DFT results

| crystal | symmetry | case | theory | γ_surf [J m⁻²] |
|---|---|---|---|---|
| AlNi2V(111) slab | Fm-3m, no. 225 | outermost layer a half layer of Al, subsurface Ni | r2SCAN | 2.3 |
| La4PtSTe2(001) slab | P2/m, no. 10 | outermost layer a half layer of Te, subsurface La | r²SCAN+rVV10 | 1.1 |
| cinnabar-type HgSe(10-12) slab | - | outermost layer Se, subsurface Hg | r²SCAN+rVV10 | 0.4 |
| CoFeO5P(010) slab | Pnma, no. 62 | outermost layer a half layer of Co, subsurface O | r²SCAN+U | 1.1 |
| DyCrB4 | Pbam | (010) surface, ending in 2 B over Dy | r2SCAN | 3.1 |
| TaW(101) slab | Imma, no. 74 | outermost layer W, subsurface Ta | r2SCAN | 3.5 |
| CN4Ti5(010) slab | Immm, no. 71 | outermost layer CN4Ti5, subsurface CN4Ti5 | r2SCAN | 1.6 |
| Ca2PtZn6(0001) slab | P-3m1, no. 164 | outermost layer 3 Zn, subsurface Ca | r2SCAN | 1.0 |
| C2N3Ti8(221) slab | C2/m, no. 12 | outermost layer C2N3Ti8, subsurface C2N3Ti8 | r2SCAN | 1.9 |
| S2TlYb(10-14) slab | R-3m, no. 166 | outermost layer S, subsurface TlYb | r2SCAN | 0.4 |
| AsTe(111) slab | Fm-3m, no. 225 | outermost layer a half layer of Te, subsurface As | r²SCAN+rVV10 | 0.5 |
| AgCoF3(10-14) slab | R-3c, no. 167 | outermost layer F, subsurface AgCoF | r²SCAN+U | 0.6 |
| SbZr2(101) slab | I4/mmm, no. 139 | outermost layer a half layer of Zr, subsurface Zr and Sb | r2SCAN | 1.7 |
| HfSe3 | Cmcm | (110) surface, ending in Se over Hf | r²SCAN+rVV10 | 0.4 |
| Au2Gd2Sn(201) slab | P4/mbm, no. 127 | outermost layer Au, subsurface Gd | r2SCAN | 1.0 |
| β-BiFeO3(010) slab | - | outermost layer a half layer of BiO, subsurface O | r²SCAN+U | 0.9 |